Computed values

transition-state theory on optB88-vdW//r²SCAN+rVV10 (no better than guessing on published processes) run on bare Ru(0001) vs. monoclinic ZrO2(-111) hydroxylated to 4.5 nm⁻² bridging OH, initial uptake of tricarbonyl(1,3-cyclohexadiene)ruthenium with no inhibitor, precursor at 10 Pa (remark: r2SCAN+rVV10 missed its lab check on sticking probabilities; first steps on ideal surfaces, not a film's selectivity; the limits are for a further step that takes 1 s or no time; this approach missed its lab check on selectivity; uptake on Ru(0001) may be too high) finished: lower limit of log10 of the uptake-rate ratio Ru(0001)/ZrO2 at 150 °C = 8.4, lower limit of log10 of the uptake-rate ratio Ru(0001)/ZrO2 at 250 °C = 8.2, lower limit of log10 of the uptake-rate ratio Ru(0001)/ZrO2 at 350 °C = 8.0, maximum log10 ratio of uptake rates, Ru(0001) over ZrO2, at 150 °C (upper bound) = 11.0, maximum log10 ratio of uptake rates, Ru(0001) over ZrO2, at 250 °C (upper bound) = 10.0, maximum log10 ratio of uptake rates, Ru(0001) over ZrO2, at 350 °C (upper bound) = 9.2